Simulation summary

[EAM (force field)] monoclinic TiW3 (space group C2/m), ε_[010] = +1%, uniaxial: mean atomic volume = 16.3 Å3/atom
[HSE06@PBE] SnSi2O6 (space group C2): calculated band gap = 5.35 eV
[WC] cubic Mn4Ni3Pd (space group Im-3m), constrained to the Mn4Zn3Pd lattice: calculated band gap = 0.00 eV
[PBE] wurtzite ZnO (space group P63mc), +1.5% biaxial strain in the (11-20) plane: elastic strain energy = 3.008 meV/atom, ⟨σ∥⟩ (tension positive) = 2.760 GPa
[PBE] hexagonal technetium mononitride (TcN) (space group P6_3/mmc), ε_biax = -1.2% in the (0001) plane: a = 2.773 Å, lattice parameter c = 5.741 Å, density = 9.722 g cm⁻³, ⟨dNN⟩ = 2.150 Å, minimum distance from Tc to its nearest neighbors = 2.150 Å, longest center-to-vertex distance in the Tc coordination polyhedron = 2.150 Å
[LDA] trigonal Mo2NbReS8 (space group P3m1), ε_biax = -1.5% in the (0001) plane: net magnetization = 0.00 μB/atom
[LDA] rocksalt scandium phosphide (space group Fm-3m): density of states within about 0.2 eV of the Fermi energy = 0.134 states/eV per atom, G_Hill = 70.75 GPa, polycrystalline Young's modulus (Hill) = 175.0 GPa, single-crystal elastic constant C11 = 256.6 GPa, single-crystal elastic constant C12 = 37.67 GPa, single-crystal elastic constant C44 = 52.46 GPa
[GLLB-SC] trigonal ordered In0.75Al0.25N (space group P3m1), constrained to the Ga3AlN4 lattice: calculated direct band gap = 1.613 eV